formula	space group	system	method	remark	result
PdP₃	Im3̄	-	DFT-r2SCAN	-	Δ_SC 0.97 meV; relative spread of the superconducting gap 42 %; λ_L 100 nm; superconducting coherence length 36 nm; phonon-enhanced Sommerfeld coefficient 8.4 mJ/(K² mol of formula units); electronic density of states N(E_F) for both spin directions 0.54 per eV per atom
MgCdSe₂	R3m	-	r²SCAN and r²SCAN+rVV10	-	refractive index for light polarized perpendicular to the c axis 2.288; refractive index for polarisation parallel to the c-axis 2.271
CdZnTe₂	R3m	electrons	r²SCAN + spin-orbit coupling	-	max. power factor/τ (T = 300 K) 1.3 ×10¹⁰ W/(m K² s); max. power factor/τ (T = 600 K) 3.4 ×10¹⁰ W/(m K² s); max. power factor/τ (T = 900 K) 8.3 ×10¹⁰ W/(m K² s)
CsFeMo₂O₈	P3̄	-	r²SCAN+U	-	per cent change in a-axis length for a unit-cell volume change of 1 per cent 0.34; percent c-axis strain at 1% volumetric strain 0.32
Ca₂IrAl₃	P6₃/mmc	-	PBEsol + spin-orbit coupling	-	Drude plasma frequency in the a direction 3.1 eV; c-axis plasma frequency 2.8 eV
LaPtAlO₆	P312	600 K	DFT-r2SCAN	-	frequency at 50% cumulative lattice thermal conductivity for 100 nm grains 65 cm-1; frequency at 90% cumulative lattice thermal conductivity for 100 nm grains 216 cm-1
AgCrHfS4	Imma	at 300 K	DFT-r2SCAN	-	lattice thermal conductivity κ_L 3.1 W/m·K; isotopically pure lattice thermal conductivity 3.1 W/m·K; lattice thermal conductivity at a grain size of 100 nm 2.0 W/m·K; thermal diffusivity α (lattice only) 1.7 mm²/s; C_V per unit volume 1.84 MJ/(m³ K); heat-capacity-weighted anharmonic linewidth (% of frequency) 2.4
Ge3N4	I-43d	-	DFT-r2SCAN	-	max. polar LO freq. 884 cm-1
Fr₂TcCl₆	Fm3̄m	300 K	r²SCAN+rVV10	-	50% quantile of the κ_L-weighted phonon frequency distribution 25 cm-1; 90% quantile of the κ_L-weighted phonon frequency distribution 45 cm-1
Sr₄BiAsO	I4mm	-	DFT-r2SCAN	signs depend on the cell's orientation	second harmonic generation (SHG) coefficient d33 10.5 pm/V; second harmonic generation (SHG) coefficient d31 -7.37 pm/V
AgScZrS4	Imma	at 300 K	DFT-r2SCAN	-	κ_L along a 2.5 W/m·K; lattice thermal conductivity along the b axis 2.2 W/m·K; lattice thermal conductivity along the c axis 2.1 W/m·K
Cu3Mo2O9	P-1	-	r²SCAN and PBEsol+U	-	max. polar LO freq. 984 cm-1